First-principles data

We ran r2SCAN meta-GGA on Mg13Se7S6 [R-3m, no. 166] and found that its formation energy per atom is -1.55 eV per atom.

When Mg2Rh3B2 [Cmmm] is calculated with r2SCAN meta-GGA, the formation energy per atom is -0.37 eV per atom.